formula  space group  functional  magnetic moment per atom [Bohr magnetons per atom]
CsSr2LaRu4Ir4Si4As4  P4mm  r2SCAN meta-GGA  0.00
trigonal Ni₉Pt₄SiTe₂₅  P3  r2SCAN meta-GGA  0.00
CaTaSbO6  Pna21  r2SCAN meta-GGA  0.00
hexagonal YZn₂  P6/mmm  r2SCAN meta-GGA  0.00
monoclinic Ti₇C₆N  C2/m  r2SCAN meta-GGA  0.00
rhombohedral RbHf₄N₅  R3m  r2SCAN meta-GGA  0.00
tetragonal Mg₂AsCl  I-42d  HSE06+D3  0.00
Pb2GaTaO6  R3  r2SCAN meta-GGA  0.00